When SrSn2Br5Cl in Cm is calculated with PET-OMAD-S (machine-learned potential), the energy of formation is -1.37 eV/atom.